1. monoclinic NbAu$_{2}$CuTeSe$_{3}$ (#8), temperature: 300: DFT-r2SCAN lattice thermal conductivity along the c axis at 300 K (BTE, r2SCAN) 1.45 W/mK
2. ZnGeN2 (Pmc21), temperature: 300: DFT-r2SCAN lattice thermal conductivity along the c axis at 300 K (BTE, r2SCAN) 73.03 W/mK
3. AuAsTe (C2/c), temperature: 300: r2SCAN+rVV10 lattice thermal conductivity along the c axis at 300 K (BTE, r2SCAN) 4.43 W/mK
4. rhombohedral Ta$_{3}$ScS$_{6}$ (#155), temperature: 300: DFT-r2SCAN lattice thermal conductivity along the c axis at 300 K (BTE, r2SCAN) 11.52 W/mK
5. CePd6O8 (Fm-3m), temperature: 300: DFT-r2SCAN lattice thermal conductivity along the c axis at 300 K (BTE, r2SCAN) 34.15 W/mK, increase in κ$_{L}$ from natural abundance to isotopically pure at 300 K in r2SCAN 12.8 %
6. Hg3W4Mo2Se12 (C2/m), temperature: 300: r2SCAN+rVV10 lattice thermal conductivity along the c axis at 300 K (BTE, r2SCAN) 0.20 W/mK
7. rock-salt MgO, temperature: 300: r2SCAN+rVV10 lattice thermal conductivity along the c axis at 300 K (BTE, r2SCAN) 62.66 W/mK; vs experiment: thermal conductivity 37.7 W/(m K) (cubic, 311 K)
8. cubic Ir$_{2}$ZnSe$_{4}$ (#227), temperature: 300: r2SCAN+rVV10 lattice thermal conductivity along the c axis at 300 K (BTE, r2SCAN) 18.90 W/mK
9. Mg2SiO4 (Fd-3m), temperature: 300, grain: 20: DFT-r2SCAN lattice thermal conductivity along the c axis at 300 K (BTE, r2SCAN) 33.38 W/mK; vs experiment: Mg2SiO4 (forsterite, Pnma): thermal conductivity 5.13 W/(m K) (295 K)
10. monoclinic Nb$_{2}$Ta$_{2}$MgLi$_{2}$O$_{8}$ (#10), temperature: 300, grain: 20: DFT-r2SCAN lattice thermal conductivity along the c axis at 300 K (BTE, r2SCAN) 5.23 W/mK
11. tetragonal AlGaCu$_{2}$Se$_{4}$ (#82), temperature: 300: DFT-r2SCAN lattice thermal conductivity along the c axis at 300 K (BTE, r2SCAN) 7.06 W/mK
12. tetragonal AlAg$_{2}$BSe$_{4}$ (#82): DFT-r2SCAN lattice thermal conductivity along the c axis at 300 K (BTE, r2SCAN) 0.61 W/mK